Calculated properties

Within PBEsol on HSE06 geometries, the point defect V$_{Hf}$ in hafnon (hafnium silicate) (charge -1, spin 1/2, about C1 symmetry, nucleus: Si with 4 O at 1.63 Å, 3.45 Å from the atom with the most spin) (remark: this charge is never the stable one; the isotropic part lacks core polarization) is found to have an A$_{iso}$(²⁹Si) of 1.48 MHz and an anisotropic HF interaction constant b for ²⁹Si (defined by A∥ = a + 2b) of -0.27 MHz.